DFT results

| Crystal | Symmetry | Method | Plasma energy ħω_p [eV] | √⟨v_F²⟩ [×10⁵ m/s] | ρλ [×10⁻¹⁶ Ω m²] | Minimum unscreened plasma frequency [eV] | Highest plasma frequency ωp in any direction [eV] | ρλ along the most favorable axis [×10⁻¹⁶ Ω m²] |
|---|---|---|---|---|---|---|---|---|
| Mg2CoRuAs2 | Ibam | r2SCAN | 2.31 | 2.44 | 24.5 | 2.06 | 2.49 | 20.2 |
| Mg2MnPd5 | #55 | r2SCAN | 4.37 | 6.15 | 16.8 | 3.95 | 4.66 | 15.3 |
| Hf2RhPt | #26 | r2SCAN | 3.23 | 3.12 | 16.0 | 3.10 | 3.40 | 14.2 |
| TiCu2P2 | P-3m1 | r2SCAN | 2.46 | 4.29 | 37.4 | 2.14 | 2.99 | 25.7 |